Computed values

4H-silicon carbide, hydrogen-magnesium pair (H_i–Mg_Si), 4H polytype, charge 0, spin 1/2, on the quasi-cubic site of Si, about C1 symmetry, nucleus: C with 4 Si at 1.88 to 1.90 Å, 2.84 Å from the atom with the most spin
functional: r²SCAN on HSE06 geometries
net spin on the atom (in its Voronoi cell): 0.091 electrons

diamond cubic Si [Fd-3m], interstitial Y, charge +1, spin 1, about C3v symmetry, nucleus: Y with 10 Si at 2.56 to 2.87 Å, part of the defect and with the most spin
functional: HSE06
remark: the ground state is unsure
net spin on the atom (in its Voronoi cell): 0.338 electrons
net s spin on the atom (in its PAW sphere): 0.005 electrons
net p spin on the atom (in its PAW sphere): 0.023 electrons
net d spin on the atom (in its PAW sphere): 0.311 electrons
net f spin on the atom (in its PAW sphere): 0.001 electrons